Calculated properties

Q: What does ωB97X-D3(BJ) give for the TS of the protolysis Nb(CH₃O)₂Cl₃(g) + CH₃OH(g) → Nb(CH₃O)₃Cl₂(g) + HCl(g) (on the singlet potential energy surface)?
A: The Nb-Cl distance (breaking bond) is 2.92 Å, the Nb-Cl Mayer bond order (breaking bond) is 0.39, the H-O distance (breaking bond) is 1.48 Å, the H-O Mayer bond order (breaking bond) is 0.17, the Nb-O distance (forming bond) is 2.00 Å and the Nb-O Mayer bond order (forming bond) is 0.69.